r2SCAN+rVV10 on rescaled r2SCAN geometries gives iodine in an interstitial position (I$_{i}$) in AlN$_{2}$Ti (space group #141) (I_N plus the kicked-out N atom, p_I2 = 1 bar, competing compounds not considered) (remark: not checked against measurements; the small cell strains the interstitial, raising its energy) a log₁₀ solubility of I (I/host atomic ratio) at 100 °C of -200.7, a log₁₀ solubility of I (I/host atomic ratio) at 400 °C of -113.5 and a log₁₀ solubility of I (I/host atomic ratio) at 800 °C of -73.1.